Calculated properties

Crystal & Symmetry & Case & Functional & Remark & Result \\
\hline
tetragonal AlZn$_{3}$ & P4/mmm, #123 & - & LDA & doubtful & average band velocity magnitude at E$_{F}$ 11.85 10⁵ m/s \\
Hf2S & P63/mmc & Pd substituting for Hf, 2.08% Pd & rev-vdW-DF2 & - & density of states within about 0.4 eV of the Fermi energy 0.434 states/eV per atom \\
layered perovskite RuSr$_{2}$O$_{4}$(100) slab & - & 9.6 Å thick film & HISS+SOC & doubtful & theoretical band gap 0.38 eV \\
tetragonal AuRh$_{2}$La$_{2}$(100) slab & P4/mbm, #127 & 11.1 Å thick film & PBEsol & - & density of states within about 0.2 eV of the Fermi energy 0.529 states/eV per atom \\
Sr5CaZn6 & Cmmm & - & r²SCAN+SOC & - & ΔE$_{f}$ -0.17 eV per atom \\
NbWMo3 & I4mm & (100) surface, 11.1 Å film & vdW-DF2 & - & density of states within about 0.2 eV of the Fermi energy 0.948 states/eV per atom \\
orthorhombic Bi$_{4}$Ti$_{3}$Ca & Fmmm, #69 & Ta dopant on a Ti site (site 2 of 2), 1 out of 12 & r2SCAN & - & lattice constant a 5.935 Å; length of lattice vector b 10.40 Å; unit-cell edge length c 25.29 Å; ⟨d⟩ from the doped site to its 10 NNs 2.976 Å; per-atom volume change ΔV/V$_{0}$ 0.021 % \\
tetragonal La$_{3}$Li$_{4}$SbO$_{8}$ & I4mm, #107 & - & PBEsol & doubtful: the cell and its end members may not have kept one structure & mixing energy relative to LiLaO$_{2}$ and LiSbO$_{2}$ in the P4/nmm structure 7.895 meV per atom \\
hexagonal Ni$_{2}$ZrSi(10$\bar{1}$0) slab & P6$_{3}$/mmc, #194 & 10.2 Å thick film & r²SCAN+rVV10 & - & work function Φ 3.70 eV \\
D019 SnTi$_{3}$ & - & - & PBEsol & - & density of states within about 0.4 eV of the Fermi energy 1.200 states/eV per atom \\
alpha-Gd$_{2}$S$_{3}$ & - & As dopant on a S site (site 3 of 3), 1 out of 24 & PET-OMat-S+D3(BJ) (machine-learned potential) & - & substitution energy E$_{sub}$ 2.87 eV \\
monoclinic VBa$_{2}$S$_{4}$ & P2$_{1}$/m, #11 & In dopant on a vanadium site, 1 out of 4 & r2SCAN & - & density of states within about 0.4 eV of the Fermi energy 0.273 states/eV per atom; spin polarization around the Fermi energy 59.09 %; total spin magnetic moment of the cell 2 Bohr magnetons; max. atomic spin moment m$_{s}$ 0.867 Bohr magnetons \\